First-principles data

HfO2(-111) (monoclinic, hydroxylated, terminal OH 2.3/nm², bridging OH 2.3/nm²), reaction O-H* + HfCp(NMe2)3 → O-Hf(C5H5)(NMe2)2* + HNMe2 (HfCp(NMe2)3 = (cyclopentadienyl)tris(dimethylamido)hafnium), 1.31 nm² periodic slab, gas held at 10 Pa; transition-state theory on HSE06-D3(BJ)//r2SCAN+rVV10 (remark: not checked against measurements); Arrhenius activation energy for product desorption into the gas phase at 250 °C 0.59 eV; base-10 logarithm of the product desorption rate constant in s⁻¹ at 250 °C 12.9
TiN (100), bare, reaction [C4H9S]* + GaMe3 → Me* + [C4H9S]GaMe2 (GaMe3 = trimethylgallium) at a full inhibitor layer of butanethiol (bound by BuSH → C4H9S* + ½ H2; 5.6 per nm²), 1.78 nm² periodic slab, gas held at 10 Pa; transition-state theory on optB88-vdW//r2SCAN+rVV10 (remark: not checked against measurements; in the adsorbed product the ligand only bridges to the surface; the reference layer relaxed to a lower form; the separated products may be too high; with estimated vibrations); Arrhenius activation energy for product desorption into the gas phase at 250 °C 1.21 eV; base-10 logarithm of the product desorption rate constant in s⁻¹ at 250 °C 8.8
methylated amorphous SiO2 (a model of SiOCH), with 2.8 Si-CH3 and 1.4 OH per nm², reaction O-H* + Ni(dmap)2 → O-Ni(dmap)* + Hdmap (Ni(dmap)2 = bis(1-dimethylamino-2-propoxo)nickel) at a full inhibitor layer of (dimethylamino)trimethylsilane (bound by SiMe3(NMe2) + H* → SiC3H9* + C2H7N; 0.7 per nm²), 1.45 nm² cell, gas at 10 Pa; transition-state theory on ωB97M-V//r2SCAN+rVV10 (remark: not checked against measurements; one patch of a glass that a learned potential made; the slab may have a lower form; with estimated vibrations); Arrhenius activation energy for product desorption into the gas phase at 250 °C 0.93 eV; base-10 logarithm of the product desorption rate constant in s⁻¹ at 250 °C 10.4
θ-TaN(0001) (full NH layer at the lattice positions of the next N), reaction N-H* + SiMe3(NMe2) → N-SiMe3* + HNMe2 (SiMe3(NMe2) = (dimethylamino)trimethylsilane), 0.89 nm² periodic slab, gas held at 10 Pa; transition-state theory on optB88-vdW//r2SCAN+rVV10 (remark: not checked against measurements; a structure isn't fully relaxed; its electronic state is in doubt); Arrhenius activation energy for product desorption into the gas phase at 250 °C 0.42 eV; base-10 logarithm of the product desorption rate constant in s⁻¹ at 250 °C 11.9
Si(100)-(2×1) surface with one OH and one H per dimer and all OH groups aligned on one side of the row, reaction O-H* + Hf(MeCp)2Me(OMe) → O-Hf(MeCp)2Me* + MeOH (Hf(MeCp)2Me(OMe) = methoxo(methyl)bis(methylcyclopentadienyl)hafnium), 1.18 nm² periodic slab, gas held at 10 Pa; transition-state theory on HSE06-D3(BJ)//r2SCAN+rVV10 (remark: not checked against measurements); Arrhenius activation energy for product desorption into the gas phase at 250 °C 0.57 eV; base-10 logarithm of the product desorption rate constant in s⁻¹ at 250 °C 11.6
hydroxylated monoclinic ZrO2(-111), with 4.5 bridging OH per nm², carrying the product of O-H* + Ru(cymene)(chd) → O-Ru(cymene)(chd·H)*, reaction Ru(cymene)(chd·H)* + H2 → RuH(cymene)* + chd·H2, 1.33 nm² cell, gas at 10 Pa; transition-state theory on HSE06-D3(BJ)//r2SCAN+rVV10 (remark: not checked against measurements); Arrhenius activation energy for product desorption into the gas phase at 250 °C 0.99 eV; base-10 logarithm of the product desorption rate constant in s⁻¹ at 250 °C 8.6
wurtzite CoO(0001) with 5.7 bridging OH per nm² (a model of cobalt's native oxide), carrying the product of MoOF4 → MoOF3* + F*, reaction MoOF3* + H2 → MoHOF2* + HF, 1.40 nm² periodic slab, gas held at 10 Pa; transition-state theory on optB88-vdW//r2SCAN+rVV10 (remark: not checked against measurements; its electronic state is in doubt; the precursor's own reaction is doubtful; this method nearly closes the oxide's gap); Arrhenius activation energy for product desorption into the gas phase at 250 °C 0.44 eV; base-10 logarithm of the product desorption rate constant in s⁻¹ at 250 °C 11.8
amorphous Si3N4 with surface densities of 4.3 NH2 and 4.3 NH per nm², reaction NH2* + HexSH → C6H13S* + NH3 (HexSH = hexanethiol), 1.16 nm² periodic slab, gas held at 10 Pa; transition-state theory on r2SCAN+rVV10 (remark: not checked against measurements; its edge-sharing tetrahedra may be unusually reactive; one patch of a glass that a learned potential made; the slab has a lower form); Arrhenius activation energy for product desorption into the gas phase at 250 °C 0.43 eV; log10 of the product desorption prefactor in s⁻¹ (250 °C) 14.9; base-10 logarithm of the product desorption rate constant in s⁻¹ at 250 °C 10.7
amorphous MoO3 with 4.1 OH per nm² (a model of molybdenum's native oxide), carrying the product of Ru(chd)(CO)3 → Ru(chd)(CO)2* + CO, reaction Ru(chd)(CO)2* + H2 → Ru(chd)(CO)2(H2) (which leaves the surface), 1.46 nm² periodic slab, gas held at 10 Pa; transition-state theory on optB88-vdW//r2SCAN+rVV10 (remark: not checked against measurements; its electronic state is in doubt; one patch of a glass that a learned potential made; the precursor's own reaction is doubtful); Arrhenius activation energy for product desorption into the gas phase at 250 °C 1.14 eV; base-10 logarithm of the product desorption rate constant in s⁻¹ at 250 °C 5.7
amorphous WO3 with an OH density of 4.1 nm⁻², as a model of native W oxide, reaction O-H* + Mo(NMe2)4 → O-Mo(NMe2)3* + HNMe2 (Mo(NMe2)4 = tetrakis(dimethylamido)molybdenum), 1.46 nm² periodic slab, gas held at 10 Pa; transition-state theory on rev-vdW-DF2//r2SCAN+rVV10 (remark: not checked against measurements; one patch of a glass that a learned potential made); Arrhenius activation energy for product desorption into the gas phase at 250 °C 0.77 eV; base-10 logarithm of the product desorption rate constant in s⁻¹ at 250 °C 11.1
Ge(100)-(2×1):H with one H per dimer atom, reaction Ge-H* + MoCl5 → Ge-MoCl4* + HCl, 1.28 nm² periodic slab, gas held at 10 Pa; transition-state theory on optB88-vdW//r2SCAN+rVV10 (remark: not checked against measurements); Arrhenius activation energy for product desorption into the gas phase at 250 °C 0.17 eV; base-10 logarithm of the product desorption rate constant in s⁻¹ at 250 °C 12.9
Cu2O(100) with 5.6 bridging OH per nm² (a model of copper's native oxide), carrying the product of O-H* + Ru(dmpd)2 → O-Ru(dmpd)* + Hdmpd, reaction Ru(dmpd)* + H2 → RuH* + Hdmpd, 1.43 nm² cell, gas at 10 Pa; transition-state theory on r2SCAN+rVV10 (remark: not checked against measurements; the precursor's own reaction is doubtful; the reference surface relaxed to a lower form); Arrhenius activation energy for product desorption into the gas phase at 250 °C 2.54 eV; log10 of the product desorption prefactor in s⁻¹ (250 °C) 20.7; base-10 logarithm of the product desorption rate constant in s⁻¹ at 250 °C -3.8